Calculations on Pd3Ag [I4/mmm] with GGA-PBE yield a lowest optical phonon frequency at Γ (imaginary shown as negative) of 129.7 1/cm.

Calculations on FeCdOS [#160] (-0.5% [0001] uniaxial strain) with optB88-vdW yield a magnetic moment of 0.9 Bohr magnetons per atom.

With GGA-PBE, we obtain for AgZn [Pm-3m] (on the lattice of AgCd) a bulk modulus of 23 GPa.

Calculations on HfZr3O8 [P-4m2] (-3% biaxial strain in the (001) plane) with AM05 yield an average electron effective mass of 0.92 mₑ.

With PET-OMat-S (machine-learned potential), we obtain for VMnLa2O6 [#148] an elastic stiffness constant C44 of 4.99 GPa.

Calculations on GaHg2 [#189] with GGA-PBE yield a DOS near EF (about ±0.2 eV) of 0.381 states/eV per atom.

With PBE+D3(BJ), we obtain for ScBN2 [#8] (cell parameters taken from AlBN2) an average nearest-neighbor distance of 1.671 Å and a d_avg (Sc site to first-shell neighbours) of 2.103 Å.

Calculations on Zn3Cd2SeTe4 [#160] (under 0.5 GPa) with B3LYP yield a theoretical minimum direct band gap of 1.653 eV.

With GGA-PBE, we obtain for Pb2Si [#44] (-1.5% [100] uniaxial strain) a V/N of 35 Å³ per atom.

Calculations on NbInO3 [#155] (cell parameters taken from InVO3) with r²SCAN yield a theoretical electronic band gap of 0.0 eV.

Calculations on Al6NiCu2Ru3 [#65] (-3.6% [010] uniaxial strain) with r²SCAN yield a d_max from Ru to its first coordination shell of 2.987 Å and an average lateral strain of 0.940 %.

With GGA-PBE, we obtain for Os2CsO6 [#227] ((001) biaxial strain, ε = +3%) a theoretical electronic band gap of 0.0 eV. Experiment gives unstrained Os2CsO6 (β-pyrochlore, Fd-3m) a band gap of 0 eV (a metal, no gap).

Calculations on Mg3PAs [#25] ((010) biaxial strain, ε = +1.5%) with LDA yield an E_strain of 3.367 meV atom⁻¹ and a mean biaxial stress (tension positive) of 1.557 GPa.

With SevenNet-l3i5 (machine-learned potential), we obtain for NaInSnO4 [Pmc21] a bulk modulus of 81 GPa.

With PET-OMAD-S (machine-learned potential), we obtain for InScYN3 [#65] a formation energy from the elements of -1.2 eV per atom.

With MACE-MPA-0 (machine-learned potential), we obtain for PbSi3C4 [#156] (+0.75% [11-20] uniaxial strain) a lowest optical phonon frequency at Γ (imaginary shown as negative) of 90.36 1/cm.